DFT results

C (space group Fd-3m), La on C's site, neutral, 1 unpaired electron by r²SCAN (remark: rough, as its electronic state depends on the k-points; the force constants are rough) => on-site IFC of La (softest axis) 31.4 eV/Å², on-site force constant of La along the intermediate principal axis 31.4 eV/Å², largest eigenvalue of the on-site force-constant matrix of La 55.1 eV/Å²
unfunctionalized AlN(10$\bar{1}$0), ordered monolayer of the phosphonic acid C6H2F5O3P (R-PO(OH)2 → RPO3H* + H*, R = pentafluorophenyl, H* on a surface anion) by r2SCAN+rVV10 on rev-vdW-DF2 geometries (remark: this kind of calculation missed its lab check; at one density or more, protons moved, so the layer isn't quite the equation's product; at one density or more, the molecules pull a cation off the surface, and may etch it) => optimal packing density among 2.59, 3.24 and 4.32 (lowest energy per molecule) 3.24 molecules/nm²
bare Rh(111) slab, surface Rh atom (bonded to 9 Rh, and to C of the adsorbate; 0.1 Å above the adsorbate-free surface's top heavy atom) beside intact adsorbed CoCp2, coverage = 1.01/nm2 by r2SCAN+rVV10 (remark: partly dissociated, with a bond stretched by over 18%; includes a rearrangement of the slab) => shortest Rh-Rh bond distance 2.65 Å, maximum bond distance r$_{max}$(Rh–Rh) 2.76 Å, surface–adsorbate Rh–C bond length 2.10 Å
the aqueous reaction HF + SiH2(OH)(SiH3) → SiHF(OH)(SiH3) + H2, undissociated molecules at 1 mol/L in pure water, no explicit solvent by ωB97M-V/SMD//B3LYP-D4 (remark: checked against only a few measurements; the continuum hydrates HF too weakly) => Gibbs free energy of reaction at 25 °C -113.0 kJ/mol, electronic reaction energy ΔE -110.6 kJ/mol
amorphous Ga-Zn oxide (Ga:Zn = 1:1), Ga atom (neighbours O at 1.82, 1.85 and 1.86 Å; H at 1.65 Å; nearest metal Zn at 3.03 Å; 1.65 Å from the defect) at an O vacancy holding one H (charge +1; as H on metal; the missing O was bonded to 2 Ga and 1 Zn; nearest metals Zn at 1.9 Å, Ga at 2.0 Å, Ga at 3.1 Å, Zn at 3.3 Å and Zn at 3.5 Å) by r²SCAN (remark: such values missed their lab check; a learned potential made the glass) => C_Q(⁷¹Ga) -9.1 MHz, EFG tensor asymmetry 0.35
amorphous mixed oxide of indium, gallium and zinc in the atomic proportions 1:3:2, Zn atom (bonded to 4 O at 1.93 to 2.03 Å), quenched structure 8, no defects by r²SCAN (remark: such values missed their lab check; a learned potential made the glass) => ⁶⁷Zn quadrupolar coupling constant C_Q 14.4 MHz, EFG tensor asymmetry 0.46
bare ruthenium (0001) substrate, band of the C-H stretch of CH3 bonded to N (the 3rd highest in wavenumber of 3 such; one mode per cell) at the reacting site after the step SiMe3* → SiMe2* + Me* (earlier: SiMe3(NMe2) dissociates at its bond to NMe2), cell covering 1.0 square nanometres by r2SCAN+rVV10 (remark: not checked against measurements; the product may have lower forms) => integrated IR absorption intensity per cell, polarised along the surface normal 3.9 km/mol
reaction AlH3(N(CH3)3)* → AlH2(N(CH3)3)* + H* on Al/Ni-terminated NiAl(110) precovered with 0.6 iPr-amd per nm², 1.64 nm² cell, iPr-amd: N,N'-diisopropylacetamidinate by RPBE//rev-vdW-DF2 => transition-state energy relative to the adsorbed reactant 0.09 eV, transition-state energy referenced to the vapour-phase reactant -0.87 eV
rutile TiO2 (space group P42/mnm), Ir on Ti's site, charge 0, spin 1/2, about C2h symmetry, nucleus: O with 2 Ti at 1.95 to 1.97 Å and 1 Ir at 1.98 Å, 1.98 Å from the atom with the most spin, mean of 2 alike by HSE06 => isotropic ¹⁷O hyperfine constant A$_{iso}$ -4.92 MHz, anisotropic ¹⁷O hyperfine coupling constant b (A∥ = a + 2b) -10.8 MHz, C$_{Q}$(¹⁷O) -4.75 MHz, asymmetry parameter of the electric-field-gradient (EFG) tensor 0.32, N↑ − N↓ in the atom's Voronoi cell 0.062 electrons, s contribution to the site's PAW-sphere spin magnetisation 0.001 electrons
cell of 16 MgO formula units in the NaCl structure with 1 Cd substituting for Mg, stress-free, space group Im-3m, pseudocubic axes a ≤ b ≤ c, single domain at 0 K and fixed strain by r2SCAN+rVV10 with PBEsol's Born charges and ε∞ (remark: this method missed its lab check; r2SCAN+rVV10 misses the rise in permittivity seen in real (Be,Mg)O films) => mean static relative permittivity 10.5, static dielectric tensor component ε$_{aa}$ 10.5, static dielectric tensor component ε$_{bb}$ 10.5, ε$_{c}$(0) 10.5
(Ca, Hf) co-substituted perovskite BaTiO$_{3}$ (1 Ca on Ba sites and 1 Hf on Ti sites per 8 formula units), single SQS, zero stress, space group R3m, pseudocubic axes a ≤ b ≤ c by PBEsol (remark: the same calculation in PBEsol on the r2SCAN+rVV10 structure missed its lab check) => aa component of the electronic dielectric tensor 5.70, ion-clamped dielectric constant along b 5.70, high-frequency relative permittivity parallel to the c axis 5.70
Al$_{3}$Cu$_{2}$ (space group P$\bar{3}$m1, trigonal), unsupported (11$\bar{2}$0) film with a thickness of 0.82 nm, made, 4-atomic-layer-thick film by RPBE on rescaled r2SCAN geometries (remark: this method missed its lab check on elements' work functions) => workfunction ϕ 4.38 eV